{"compound": "Ag₂HgSiTe₄", "space_group": "I-42m, tetragonal", "method": "HSE06", "theoretical band-gap energy [eV]": 0.7}
{"compound": "CaGa₂Br₄", "space_group": "C2/m, monoclinic", "method": "HSE06", "theoretical band-gap energy [eV]": 2.9}
{"compound": "Co₂RhS₄", "space_group": "C2/m, monoclinic", "method": "HSE06", "theoretical band-gap energy [eV]": 0.0}
{"compound": "K₂TlGaBr₄", "space_group": "P2/m, monoclinic", "method": "r2SCAN+rVV10", "theoretical band-gap energy [eV]": 3.4}
{"compound": "double perovskite Y₂NiRuO₆", "method": "HSE06", "theoretical band-gap energy [eV]": 1.8}
{"compound": "MgRu2Al10", "space_group": "Cmcm", "method": "r2SCAN", "theoretical band-gap energy [eV]": 0.0}
{"compound": "Cs₄AgI₂Cl", "space_group": "P2/m, monoclinic", "method": "HSE06", "theoretical band-gap energy [eV]": 2.6}
{"compound": "Ca3ZnO4", "space_group": "P4/mmm", "method": "HSE06", "theoretical band-gap energy [eV]": 4.0}
{"compound": "Cs₂KPd₃F₁₂", "space_group": "C2, monoclinic", "method": "HSE06", "theoretical band-gap energy [eV]": 2.3}
{"compound": "Y2PtGe2", "space_group": "P4/mbm", "method": "HSE06", "theoretical band-gap energy [eV]": 0.0}
{"compound": "LiUGeO5", "space_group": "C2/c", "method": "HSE06", "theoretical band-gap energy [eV]": 3.9}
{"compound": "LaAlS₃", "space_group": "P2₁/c, monoclinic", "method": "HSE06", "theoretical band-gap energy [eV]": 2.6}
{"compound": "Cd2Mn3O8", "space_group": "C2/m", "method": "HSE06", "theoretical band-gap energy [eV]": 3.0}
{"compound": "Zn2SiTe4", "space_group": "P-42m", "method": "HSE06", "theoretical band-gap energy [eV]": 0.5}
{"compound": "La₃Sb₂Te", "space_group": "P-3m1, trigonal", "method": "r2SCAN+rVV10", "theoretical band-gap energy [eV]": 0.0}
{"compound": "skutterudite IrP3", "space_group": "Im-3", "method": "HSE06", "theoretical band-gap energy [eV]": 0.7}
{"compound": "Mn₂Pd₅As", "space_group": "Pbam, orthorhombic", "method": "r2SCAN", "theoretical band-gap energy [eV]": 0.0}
{"compound": "ScRuRhSi₂", "space_group": "I-4m2, tetragonal", "method": "HSE06", "theoretical band-gap energy [eV]": 0.0}
{"compound": "TaSe₃", "space_group": "Pmmn, orthorhombic", "method": "HSE06", "theoretical band-gap energy [eV]": 0.0, "observed": "TaSe3 (P21/m): band gap = 0 eV (a metal, no gap)"}
{"compound": "K(HF)(H2PO4)", "space_group": "P21/c", "method": "HSE06", "theoretical band-gap energy [eV]": 7.8}
{"compound": "FrIn(SeO₄)₂", "space_group": "P-3, trigonal", "method": "HSE06", "theoretical band-gap energy [eV]": 5.0}
{"compound": "Cs₂TlTiBr₆", "space_group": "P-1, triclinic", "method": "r2SCAN+U+rVV10", "theoretical band-gap energy [eV]": 1.6}
{"compound": "RbPu(CO₃)₂", "space_group": "C2/c, monoclinic", "method": "r2SCAN", "theoretical band-gap energy [eV]": 0.9}
{"compound": "TaVI₆", "space_group": "P-31m, trigonal", "method": "HSE06", "theoretical band-gap energy [eV]": 0.8}